First-principles data

Within ωB97M-V//r²SCAN+rVV10, the reaction EtOH → OEt* + H* (by O-H scission, opening one of the surface's Si-N bonds; EtOH = ethanol) on β-Si3N4(0001) slab carrying 6.0 OH and 6.0 NH surface groups per nm² (1.50 nm² cell) (remark: not checked against measurements; the slab has a lower form) is found to have an energy of the adsorbed products relative to the separated reactants of 0.33 eV.
a 180° domain wall on the (010) plane of Pca2_1 Hf0.375Zr0.625O2 (with the tetragonal pattern kept and the polar layers in register, one random arrangement of 216 sites) was studied in HSE06 on r²SCAN+rVV10 geometries (remark: not checked against measurements), where its domain wall formation energy per unit area equals 294 mJ/m² and its mean barrier for the wall to move one step, held flat (with oxygen staying in its cation tetrahedron) equals 34 mJ/m².